Simulation summary

[r2SCAN meta-GGA] YZrAl6 intermetallic (P4/mmm, no. 123), spin-orbit: if heavy: phonon-limited resistivity at 300 K along the best direction in r2SCAN, with any correction for spin-orbit coupling = 11.10 μΩ cm, ratio of the highest to the lowest resistivity by direction in r2SCAN, with any correction for spin-orbit coupling = 1.02, phonon-limited resistivity at 77 K by Ziman's formula in r2SCAN, with any correction for spin-orbit coupling = 1.15 μΩ cm, rise of the phonon-limited resistivity with temperature at 300 K in r2SCAN, with any correction for spin-orbit coupling = 0.388 % per K, Drude lifetime of the electrons at 300 K in r2SCAN, with any correction for spin-orbit coupling = 13.6 fs, plasma energy in r2SCAN, with any correction for spin-orbit coupling = 5.68 eV
[time-dependent r²SCAN] Al2SiSeS4 (Imm2, no. 44): main peak of electron energy loss by TDDFT = 18.8 eV
[r²SCAN+U] strontium copper oxide (SrCu10O6) (C222, no. 21): net moment = 0.00 μB/atom
[r2SCAN meta-GGA] pyrochlore Sc2Ge2O7: volume = 10.1 Å³/atom